Simulation summary

Within PET-MAD-S 1.6+D3(BJ) (machine-learned potential), Ga7As6P (I-4m2) is found to have a min. optical phonon freq. at Γ (imag. as negative) of 49.12 1/cm, an orientation-averaged phonon thermal conductivity at 300 K of 28.03 W m⁻¹ K⁻¹, a 300 K lattice thermal conductivity (LTC) transverse to the c axis of 32.11 W m⁻¹ K⁻¹ and a mean κ_lat of the monoisotopic crystal at T = 300 K of 28.55 W m⁻¹ K⁻¹.